DFT results

r2SCAN gives CsCoAuAs (P4/nmm) a maximum magnetic moment on an individual atom of 0.81 μB, a magnetic polarization J of 0.00 T, a magnitude of the spin polarisation P at the Fermi energy of 0.0 % and an energetic preference for ferromagnetism over the lowest-lying alternative ordering of -19 meV per magnetic atom.